formula	system	functional	remark	result
V_O + 2 N (replacing 2 O beside the vacancy) near the a-InGaZnO<sub>4</sub>/a-SiO<sub>2</sub> interface (model no. 2)	at a depth of 1.2 Å in amorphous InGaZnO<sub>4</sub> from interface 1	HISS	one site in one model; includes a wider rearrangement of the stack; the same calculation in HSE06 missed its lab check	thermodynamic charge-state transition energy (+3/+1) measured from the valence band top of amorphous InGaZnO<sub>4</sub> 1.04 eV; thermodynamic charge-state transition energy (+1/0) measured from the valence band top of amorphous InGaZnO<sub>4</sub> 1.90 eV
H_i near the a-Al<sub>2</sub>O<sub>3</sub>/a-InGaZnO<sub>4</sub> interface	within amorphous Al<sub>2</sub>O<sub>3</sub>, 5.2 Å off interface 2, attached to 1 O in charge state q = +1, to 3 Al in charge state q = -1	HISS	one site in one model; a metastable level in HSE06; its depth differs with its charge; the same calculation in HSE06 missed its lab check	thermodynamic charge-state transition energy (0/-1) measured from the valence band top of amorphous InGaZnO<sub>4</sub> 2.70 eV